Calculated properties

Within LAK on r2SCAN geometries, the P6₃mc phase of InN with 2.78% of its indium atoms replaced by germanium (8.9×10²⁰ cm⁻³) (non-SOC calculation, ordered array of neutral impurities, host at its undoped r2SCAN lattice constants) (remark: the same calculation in HSE06 missed its lab check) is found to have a Fermi level relative to the valence band maximum of 1.818 eV, an optical band gap widening of 1.626 eV, a m*_opt (electrons) of 0.413 m₀ and a bare plasma energy of 1.72 eV.